First-principles data

We ran r²SCAN on the Y₄Si₂PO₈Cl (100) surface (P2₁/m, No. 11) and found that its semilocal ionisation potential IP = E_vac − EV is 3.60 eV and its electron affinity Eea calculated with a semilocal XC functional is 0.96 eV. We ran GGA-PBEsol on Ba4IrPb12 (Im-3m) and found that its formation enthalpy is -0.34 eV/atom. When BiSb₄Te₂ (C2/m, No. 12) is calculated with r2SCAN+D4, the equilibrium crystal shape (ECS) elongation is 1.44, the equilibrium crystal shape (ECS) flatness is 1.18, the Wulff area fraction of the main facet family is 22 %, the surface energy weighted by Wulff facet area fractions is 0.33 J m-2, the formation energy at a particle size of 5 nm is 0.012 eV/atom and the Wulff crystal sphericity is 0.90. We ran r2SCAN+rVV10 on InRbTeSe (Ima2, No. 46) and found that its D_calc is 5.10 g/cm3, its signed distance to the hull of all other phases (positive above) is 17 meV per atom and its atomization energy per atom is 3.16 eV/atom. We ran HSEsol on chalcopyrite cadmium germanium diarsenide (I4̄2d, No. 122) and found that its calculated electronic band gap is 0.54 eV. Experimentally, it has a band gap of 0.53 eV (chalcopyrite, 298 K). We ran r²SCAN on Ti₃Si (P6₃/mmc, No. 194) and found that its V/N is 15.4 Å^3/atom. We ran RPBE on the monoclinic Sn₅Cu₆ (510) surface and found that its WF is 4.23 eV. We ran r2SCAN+rVV10 on In₂Y₄Se₇ (C2/m, No. 12) and found that its magnetization M is 0.00 μ_B/atom. We ran r2SCAN+rVV10 on MnSn₂ (manganese distannide) (I4/mcm, No. 140) and found that its magnetization M is 0.00 μ_B/atom. We ran r²SCAN on the GaRh₂Mg (213̄0) surface (P6₃/mmc, No. 194) and found that its specific surface energy is 1.50 J m-2. We ran r²SCAN on Mg₁₆Ca₇LiF₄₈ (C2, No. 5) and found that its formation enthalpy is -3.83 eV/atom. We ran r²SCAN on AgTaO₃ (silver tantalate) (R3̄c, No. 167) (remark: without LO-TO splitting) and found that its ω_max(Γ) is 927 cm-1.